Computed values

PET-OMat-S (machine-learned potential) run on rhombohedral La3Ni2 [R-3] finished: lowest Γ-point phonon frequency excluding acoustic modes (imaginary reported as negative) = 37.82 cm⁻¹
AM05 run on TlCu2Br3 [Cmcm] (remark: doubtful) finished: electron effective mass = 0.31 m₀